## 4H-SiC (P63mc), Sr on C's site, on the 2a site with 4 Si neighbours at a mean 1.89 Å
r²SCAN results
distance from the Sr atom to its nearest neighbour, Si (charge +5): 2.63 Å
displacement of the Sr atom from the lattice site (charge +5): 0.38 Å
distance from the Sr atom to its nearest neighbour, Si (charge +4): 2.56 Å
displacement of the Sr atom from the lattice site (charge +4): 0.90 Å
distance from the Sr atom to its nearest neighbour, Si (charge +3): 2.54 Å
displacement of the Sr atom from the lattice site (charge +3): 0.92 Å